DFT results

FrCsIn2S4 (C2) was studied in r2SCAN, where its average electronic part of the relative permittivity equals 3.624 and its n∞ (orientational average) equals 1.904.

Within PBEsol, RhPt3 (No. 187) is found to have a mean density of states in a window of roughly ±0.2 eV centred on EF of 1.846 states/eV per atom, a ⟨vF⟩ of 2.978 10⁵ m/s, an intraband plasma frequency ωp (isotropic average) of 6.365 eV, an intraband plasma energy for polarisation parallel to the basal plane of 6.938 eV, a c-axis unscreened plasma energy of 5.026 eV and a product of resistivity and electron mean free path, averaged over directions of 4.865 10⁻¹⁶ Ω m².

Within r2SCAN+SOC, PdPtTa2 (No. 38) is found to have a volume of 16 Å³ per atom.

Mg3PCl3 (No. 6) was studied in r2SCAN, where its calculated Eg^dir equals 2.486 eV.